DFT results

iron(II) phosphite in #62; HSE06 hybrid DFT; theoretical lowest direct bandgap 4.31 eV; ρ 3.77 g/cm^3
BeB2O4 in #82; DFT (PBE); theoretical lowest direct bandgap 7.06 eV